LaNiO6I (P312), (11-20) surface, 10.4 Å film / HSE12s / electron affinity (EA) 5.3 eV
potassium bismuth disulfide (KBiS2) (P-3m1), (11-20) surface plane, 8.1 Å slab / DFT-PBEsol / electron affinity (EA) 2.7 eV
Pt6Y2P(0001) surface (R-3m), 22.7 Å slab / HSE03 / WF 4.7 eV
Ta4SeS (Imma) / rev-vdW-DF2 / formation energy from the elements -0.6 eV/atom
SnCdAg2S3Se (Cm) / PET-OMat-S+D3(BJ) (machine-learned potential) / mean atomic volume 25 Å³ per atom
GaPt2Cd (Fmmm) / OFR2 / mean atomic volume 16 Å³ per atom
Pd3Te2(100) surface (Cmcm), 5.8 Å slab / DFT-r2SCAN / average DOS within approximately ±0.2 eV of the Fermi level 0.450 states/eV per atom
InAgSr(10-10) surface (P-62m), 20.2 Å slab / DFT-PBEsol / surface energy σ 0.8 J/m^2
LuB2C(100) surface (Pbam), 13.3 Å slab / DFT (LDA) (remark: doubtful: it includes the strain energy of another functional's geometry) / surface energy σ 3.0 J/m^2
Pb3SnSe4 (Pmn21), neutral Sn-on-Se antisite (site 2 of 3), 32-atom cell, from the pure elements / MACE-MPA-0 (machine-learned potential) / formation energy E_f 2.0 eV
Rb2TiF5 (Immm), (100) surface, 10.0 Å film / SevenNet-l3i5 (machine-learned potential) (remark: doubtful) / surface energy σ 0.3 J/m^2
L12 Ni3Ti (Pm-3m) / PBEsol+DMFT / largest persistent d-electron local moment in the paramagnet 0.093 μ_B / maximum instantaneous local moment of a d shell 1.613 μ_B / quasiparticle mass enhancement 1.196
Ti8N3O2 (C2/m), (110) surface, 5.0 Å film / DFT (LDA) / average DOS within approximately ±0.2 eV of the Fermi level 0.957 states/eV per atom
TaWVC3 (P3m1), Ti replacing vanadium (Ti_V), site fraction 1/4 / r2SCAN-L (remark: doubtful: it includes the strain energy of another functional's geometry) / substitution energy -1.4 eV
Zn3Cd2Te5 (R3m), neutral Cd-on-Te antisite defect (Cd_Te) (site 3 of 5), 40-atom supercell, referenced to the pure elements / DFT-r2SCAN / formation energy E_f 3.2 eV
Sc2GeSb2Te7 (P-3m1), Br replacing Te (Br_Te) (next to 3 Sc), site fraction 1/21 / r2SCAN0 (remark: doubtful) / net μ_spin per cell 0.500 μ_B / maximum local spin moment 0.102 μ_B
Mg2CuAl (P63/mmc), (11-20) surface, 10.9 Å film / DFT-PBEsol / surface energy σ 1.0 J/m^2
barium hexafluoroiridate(IV) (BaIrF6) (R-3m), La replacing Ba (La_Ba), site fraction 1/8 / DFT-PBEsol / substitution energy -1.6 eV
SnGeN2 (Ima2) / DFT-r2SCAN / directionally averaged hole effective mass (harmonic mean) 0.585 m_e
Fr2NiHF3 (Fmm2) / DFT-PBEsol / electron effective mass 2.32 m_e
In2ScNaCl6 (R3), neutral Sc-on-In antisite defect (Sc_In) (site 1 of 2), calculated in a cell of 30 atoms / TASK (remark: doubtful: the cells may be in different spin or electronic states, so their differences needn't come from the stated change) / net μ_spin per cell 2 μ_B / maximum local spin moment 0.597 μ_B
AlRu2Ta3(110) surface (P4/mmm), 6.3 Å slab / DFT-PBEsol / average DOS within approximately ±0.2 eV of the Fermi level 0.737 states/eV per atom
Pd2Pt2La3Ge4 (Immm), neutral Pt-on-Ge antisite defect (Pt_Ge) (3-fold site), 33-atom supercell, referenced to the pure elements / rev-vdW-DF2 (remark: doubtful: it includes the strain energy of another functional's geometry) / formation energy E_f 0.1 eV
Al9Pd2Ba (P6/mmm) / DFT-r2SCAN / a-axis lattice constant 8.136 angstrom / cell parameter along the c axis 4.074 angstrom
Zn2Sc (P-62m), Mg replacing Sc (Mg_Sc), site fraction 1/9 / DFT-r2SCAN / average DOS within approximately ±0.4 eV of the Fermi level 0.468 states/eV per atom
LaCo2Ga5 (Immm), (010) surface, 13.7 Å film / DFT-HSE06 / average DOS within approximately ±0.2 eV of the Fermi level 0.345 states/eV per atom
cubic strontium ferrate(IV), Sc replacing Sr (Sc_Sr), site fraction 1/7 / DFT-r2SCAN / average DOS within approximately ±0.4 eV of the Fermi level 0.191 states/eV per atom / spin polarisation near the Fermi level 2.04 % / net μ_spin per cell 28.02 μ_B / maximum local spin moment 3.409 μ_B
Ga6IrBa (P4/mmm), K replacing Ba (K_Ba), site fraction 1/4 / vdW-DF2 (remark: doubtful: it includes the strain energy of another functional's geometry) / substitution energy 1.2 eV
Nb4TaSr2O9 (P4/mmm), Se replacing O (Se_O) (next to 2 Ta), site fraction 1/18 / DFT-r2SCAN (remark: doubtful) / substitution energy 4.2 eV
Fr2AsOF5 (I4mm) / PET-MAD-S 1.6 (machine-learned potential) / Hill-averaged shear modulus GH 7.18 GPa / Young's modulus (Voigt–Reuss–Hill average) 19.50 GPa / single-crystal elastic constant C11 45.88 GPa / single-crystal elastic constant C12 9.97 GPa / single-crystal elastic constant C13 15.53 GPa / single-crystal elastic constant C33 32.38 GPa
Al6C3N2 (R-3m), Mo replacing Al (Mo_Al) (next to 3 C), site fraction 1/18 / DFT-PBEsol (remark: doubtful) / substitution energy 2.7 eV
Sc2Pd4ZnIn (R-3m), Sn substituting for In, 1 in 4 / DFT-r2SCAN / a-axis lattice constant 4.540 angstrom / cell parameter along the c axis 22.34 angstrom / average of the 8 shortest interatomic distances from the doping site 2.823 angstrom / relative change in volume per atom 0.017 %